DFT results

- trigonal Cd3Se2Te (P-3m1), Bi on the Te site (Bi(Te)), 1 in every 4 substituted: GGA-PBE substitution energy E_sub 0.92 eV
- cubic AuAgIn (F-43m), Sn on the In site (Sn(In)), 1 in every 8 substituted: PET-OMat-S (machine-learned potential) substitution energy E_sub -0.06 eV
- tetragonal BaCuRuAs2 (I-4m2), La on the Ba site (La(Ba)), 1 in every 5 substituted: rSCAN (remark: doubtful: it includes the strain energy of another functional's geometry) substitution energy E_sub -0.02 eV
- 4H-CdI2 (P63mc), Te substituting for I (site 1 of 2), 1 in 16: MACE-MPA-0+D3(BJ) (machine-learned potential) substitution energy E_sub 1.62 eV
- β-gallium nitride, Sn on the Ga site (Sn(Ga)), 1 in every 16 substituted: optB88-vdW (remark: doubtful: it includes the strain energy of another functional's geometry) substitution energy E_sub 3.01 eV
- monoclinic ZrTi2N3 (C2/m), Nb on the Zr site (Nb(Zr)), 1 in every 5 substituted: vdW-DF-cx (remark: doubtful: it includes the strain energy of another functional's geometry) substitution energy E_sub 1.18 eV
- cubic lanthanum oxide (Ia-3), Ti on the La site (Ti(La)) (site 2 of 2), 1 in every 16 substituted: DFT-LDA (remark: doubtful: it includes the strain energy of another functional's geometry) substitution energy E_sub 2.65 eV
- monoclinic SnSi5C6 (Cm), Al on the Sn site (Al(Sn)), 1 in every 4 substituted: MACE-MPA-0 (machine-learned potential) substitution energy E_sub -2.34 eV
- BaZnSbF (P4/nmm), In substituting for Zn, 1 in 8: MACE-MPA-0 (machine-learned potential) substitution energy E_sub -0.08 eV
- monoclinic Ti3CN2 (C2/m), Mn on the Ti site (Mn(Ti)) (site 1 of 2), 1 in every 15 substituted: PET-OMat-S (machine-learned potential) substitution energy E_sub 3.00 eV
- AlInO3 (R3c), Zn substituting for In, 1 in 8: GGA-PBEsol substitution energy E_sub 2.34 eV
- cubic calcium fluoride (Fm-3m), Se on the F site (Se(F)), 1 in every 16 substituted: r²SCAN (remark: doubtful: the cells may differ in a second way, such as a distortion that only some of them made, so their differences needn't come from the stated change) substitution energy E_sub 8.71 eV
- rhombohedral scandium monosulfide (R-3m), Se on the S site (Se(S)), 1-in-16 doping, with +3% equibiaxial strain parallel to (111): PET-MAD-S 1.6 (machine-learned potential) substitution energy E_sub 0.63 eV
- triclinic Cd2HgZnSe4 (P1), Al on the Hg site (Al(Hg)), 1 in every 4 substituted: DFT-LDA (remark: doubtful: it includes the strain energy of another functional's geometry) substitution energy E_sub -0.69 eV
- WN (P63/mmc), Nb substituting for W (site 2 of 2), 1 in 16: r²SCAN (remark: doubtful) substitution energy E_sub -2.23 eV
- CdZnAs4 (F222), Ge substituting for As, 1 in 16: GGA-PBE substitution energy E_sub 1.03 eV
- rhombohedral TaNbMoP3 (R3), Te on the P site (Te(P)), 1 in every 12 substituted: GGA-PBEsol (remark: doubtful) substitution energy E_sub 2.75 eV
- Zn3In2Te6 (P3m1), Ge substituting for In (4-fold site), 1 in 6: PET-OMat-S (machine-learned potential) (remark: doubtful: it includes the strain energy of another functional's geometry) substitution energy E_sub 0.93 eV
- chalcopyrite magnesium germanium phosphide, Al on the Ge site (Al(Ge)), 1 in every 8 substituted: r²SCAN substitution energy E_sub -0.06 eV
- GaBP2 (R3m), In substituting for Ga, 1 in 7: PBEsol+D3 (remark: doubtful: it includes the strain energy of another functional's geometry) substitution energy E_sub 1.35 eV
- cubic NbNiSi (F-43m), Ti on the Nb site (Ti(Nb)), 1 in every 8 substituted: GGA-PBEsol (remark: doubtful: it includes the strain energy of another functional's geometry) substitution energy E_sub -1.39 eV
- tetragonal sodium zinc antimonide (P4/nmm), Au on the Zn site (Au(Zn)), 1 in every 8 substituted: r²SCAN substitution energy E_sub 0.14 eV
- cubic Li2PtSb (F-43m), Pb on the Sb site (Pb(Sb)), 1 in every 8 substituted: SevenNet-l3i5 (machine-learned potential) substitution energy E_sub 0.67 eV
- orthorhombic silicon carbide (Imm2), Al on the Si site (Al(Si)), 1-in-16 doping, with -3% equibiaxial strain parallel to (110): PET-OMat-S+D3(BJ) (machine-learned potential) substitution energy E_sub 1.83 eV
- monoclinic Cs2TiPS (P2/m), Ge on the P site (Ge(P)), 1 in every 5 substituted: GGA-PBE substitution energy E_sub 0.82 eV
- SnGe2Sb2Te6 (Cm), Cu substituting for Ge (site 1 of 2), 1 in 6: PET-MAD-S 1.6 (machine-learned potential) (remark: doubtful: it includes the strain energy of another functional's geometry) substitution energy E_sub 0.08 eV
- 2H-molybdenum diselenide, Cr on the Mo site (Cr(Mo)), 1 in every 8 substituted: r2SCAN+rVV10 (remark: doubtful: it includes the strain energy of another functional's geometry) substitution energy E_sub 1.16 eV
- tetragonal KCdSb (P4/nmm), Ge on the Sb site (Ge(Sb)), 1 in every 8 substituted: vdW-DF-cx (remark: doubtful: it includes the strain energy of another functional's geometry) substitution energy E_sub 0.95 eV
- trigonal HfZr2CN2 (P-3m1), B on the C site (B(C)), 1 in every 4 substituted: r²SCAN substitution energy E_sub 0.98 eV
- tetragonal HfTaNbC3 (I4mm), W on the Nb site (W(Nb)), 1 in every 5 substituted: MS2 (remark: doubtful: it includes the strain energy of another functional's geometry) substitution energy E_sub 1.61 eV
- SnSi3 (P-4m2), Bi substituting for Sn, 1 in 8: SevenNet-l3i5 (machine-learned potential) substitution energy E_sub 0.79 eV
- hexagonal MoSSe (P-6m2), Sb on the Mo site (Sb(Mo)) (next to 6 S), 1 in every 8 substituted: MACE-MPA-0+D3(BJ) (machine-learned potential) substitution energy E_sub 4.47 eV